| Crystal | Case | Method | Remark | Result |
|---|---|---|---|---|
| clean W(110) | N,N-dimethylaniline adsorbed, 1.13 nm² cell | transition-state theory on optB88-vdW//r2SCAN+rVV10 | not checked against measurements | Arrhenius E$_a$ for molecular desorption at 250 °C 3.02 eV; log10 of the molecular desorption rate constant in s⁻¹ at 150 °C -15.5; log10 of the molecular desorption rate constant in s⁻¹ at 250 °C -8.6; log10 of the molecular desorption rate constant in s⁻¹ at 350 °C -3.9; log10 of the molecular desorption rate constant in s⁻¹ at 450 °C -0.6 |
| amorphous SiO2 with 4.1 OH per nm² | tricarbonyl(trimethylenemethane)ruthenium adsorbed on a full inhibitor layer of methanesulfonic acid (bound by MeSO3H + OH* → CH3SO3* + H2O; 3.4 per nm²), less one molecule per cell,, 1.45 nm² cell | transition-state theory on ωB97M-V//r2SCAN+rVV10 | not checked against measurements; one patch of a glass that a learned potential made; the slab has a lower form; with estimated vibrations | Arrhenius E$_a$ for molecular desorption at 250 °C 0.75 eV; log10 of the molecular desorption rate constant in s⁻¹ at 150 °C 8.6; log10 of the molecular desorption rate constant in s⁻¹ at 250 °C 10.3; log10 of the molecular desorption rate constant in s⁻¹ at 350 °C 11.5 |
| amorphous Si$_3$N$_4$ with 4.3×10¹⁴ cm⁻² NH$_2$ and 4.3×10¹⁴ cm⁻² NH | bis(diethylamino)silane adsorbed, 2.33 nm² cell | transition-state theory on ωB97M-V//r2SCAN+rVV10 | not checked against measurements; one patch of a glass that a learned potential made; the slab has a lower form | Arrhenius E$_a$ for molecular desorption at 250 °C 0.91 eV; log10 of the molecular desorption rate constant in s⁻¹ at 150 °C 8.0; log10 of the molecular desorption rate constant in s⁻¹ at 250 °C 10.1; log10 of the molecular desorption rate constant in s⁻¹ at 350 °C 11.5; log10 of the molecular desorption rate constant in s⁻¹ at 450 °C 12.5 |